DFT results

gas-phase dissociation Hf(OMe) → Hf + OCH3 by r2SCAN-D4//ωB97X-D3(BJ) (remark: not checked against measurements; an atom's spin-orbit lowering may be too small) => bond dissociation energy at 0 K 5.12 eV